gaseous trimethoxy(phenyl)silane (SiPh(OMe)3), O atom (bonded to C and Si; one of 3 alike), isolated molecule; PBEsol ΔSCF on r2SCAN+rVV10 geometries; O 1s CEBE (vs. vacuum, calibrated to one measured line) 537.92 eV; O 1s binding energy shift relative to O bonded to 2 H in gas-phase H2O -1.98 eV
clean Mo(110) surface, surface Mo atom (bonded to 10 Mo, and to Ti of the adsorbate; level with the adsorbate-free surface's top heavy atom; one of 2 alike) beside the adsorbed product of the step TiCl2* → TiCl* + Cl* (earlier: TiCl4 dissociates at its bond to Cl, then the fragment gives Cl to the face), coverage 0.89 per nm²; PBEsol ΔSCF on r2SCAN+rVV10 geometries (remark: its lab check passed, but had no case like this; the product may have lower forms); Mo 3d5/2 core-level binding energy relative to E_F (calibrated against one experimental peak) 227.50 eV; Mo 3d5/2 CLS relative to the substrate component -0.40 eV
baddeleyite-type HfO2, Mo at the Hf position (Mo_Hf), charge +1, spin 1/2, about C1 symmetry, nucleus: O with 1 Mo at 1.93 Å and 2 Hf at 2.13 to 2.21 Å, 1.93 Å from the atom with the most spin; DD-PBE0 on HSE06 geometries; a_iso(¹⁷O) 0.29 MHz; electron–nuclear dipolar coupling constant T for ¹⁷O (A∥ = A_iso + 2T) -6.91 MHz; ¹⁷O nuclear quadrupole coupling e²Qq/h -3.13 MHz; spin density integrated over the atom's Voronoi cell 0.033 electrons
2Ga+1Al-backed N dangling-bond trap near SiO2 on polar-face Al0.25Ga0.75N, 0.8 Å into the Al0.25Ga0.75N from interface 2, the N face, (000-1), of Al0.25Ga0.75N against SiO2, total charge 0, reaction: N• + H2 → N-H + H; RPBE (remark: one path at one site in one model; not checked against measurements); apparent reaction barrier measured from the isolated neutral dangling bond and gaseous H2 0.93 eV; FS energy referenced to the separated reactants, neutral dangling bond and gas-phase H2 0.32 eV; ΔE_rxn (separated reactants → separated products) -0.11 eV
aqueous oxidation of the Si-Si bond of Si(BH3⁻)(SiH3)(OH)-SiH3 (a cluster model of silicon with boron) by HO2⁻, 3 further explicit waters, etchant at 1 mol/L, multistep oxidation; LC-ωPBE-D3(BJ)/SMD//B3LYP-D4 (remark: this method missed its lab check; continuum solvation is poor at so high a charge); Gibbs free energy of association of the separated reactants into the reactant complex at 25 °C 17.5 kJ/mol; free energy of the Si–O bond-forming transition state TS1 relative to the isolated reactants at 25 °C 42.7 kJ/mol; free energy ΔG_int at 25 °C of the reaction intermediate prior to bond scission relative to the free reactants 38.8 kJ/mol; Gibbs free energy change from the free reactants to the second transition state (Si–O bond forms as the Si–Si and O–O bonds break) at 25 °C 84.3 kJ/mol; free energy of the product complex with respect to the isolated reactants at 25 °C -498.7 kJ/mol
KAg2 (P63/mmc), r2SCAN structure; HSE06; mean Fermi velocity v_F 9.86 ×10⁵ m/s
Si, lattice vacancy paired with N at a substitutional site (V_Si–N_Si), net spin 0 μB at charge +1 and 1 μB at charge 0; HSE06 (remark: such values missed their lab check); emission FWHM at 0 K for electron capture in charge state +1 0.13 eV
amorphous InGaZnO4 surface with OH at an areal density of 6.9 nm⁻², surface O atom (bonded to H and Zn, and to Al of the adsorbate; 1.5 Å below the adsorbate-free surface's top heavy atom) beside reacted AlEt3 (split into C4H10Al (on O) and C2H5 (on Ga)), coverage 0.86 per nm²; r2SCAN+rVV10 (remark: one small patch, and a learned potential made the glass; the surface is metastable, as it has a lower form; other products may be lower); bonded O–H distance 0.96 Å; bonded O–Zn distance 2.10 Å; O–Al bond length to the adsorbate 1.81 Å
ZnCl2(ads) on Rh(111); r2SCAN+rVV10//rev-vdW-DF2 (remark: the same calculation in rev-vdW-DF2 missed its lab check; some starts fell apart, so it may be short-lived; the slab's lower magnetic state isn't used); E_ads (negative if bound) -2.27 eV; formation energy referenced to solid Zn and gas-phase HCl and H2 -3.00 eV
monoclinic Ga2O3, Ag at the Ga position (Ag_Ga), in its lowest form at each charge; r²SCAN (remark: the supercell may bias an open shell's anisotropy; not checked against measurements); lowest principal elastic dipole moment at charge 0 (positive sign: defect expands the lattice) 6.8 eV; intermediate eigenvalue of the elastic dipole tensor in charge state 0 (positive for lattice expansion) 8.5 eV; largest principal value of the elastic dipole tensor in charge state 0 (positive for lattice expansion) 9.7 eV
interstitial F at the Σ9 (221)[1-10] symmetric tilt grain boundary in fluorite CoSi2, 0.79 solute atoms per nm²; LAK + Landauer transport (remark: the same calculation in r2SCAN missed its lab check on pure metals' clean boundaries; the solute changed the boundary's structure; may not be converged); ΔRA relative to the clean boundary 0.5 fΩ m²; specific resistance 2.55 fΩ m²; 1 − T̄ (T̄ = mean electron transmission probability) 67.3 %; area-normalised Landauer conductance, G/A 0.2638 ×10¹⁵ S/m²
α-cristobalite SiO2(101) surface with a single-silanol density of 4.9 nm⁻², reaction O-H* + AlEt3 → O-AlEt2* + C2H6 (first ligand exchange), 1.63 nm² cell; rev-vdW-DF2//r2SCAN+rVV10 (remark: r2SCAN+rVV10 missed its lab check on barriers); E_a from the adsorbed state 0.51 eV; transition-state energy relative to the separated reactants -0.64 eV; activation energy of the reverse reaction starting from the adsorbed products 1.69 eV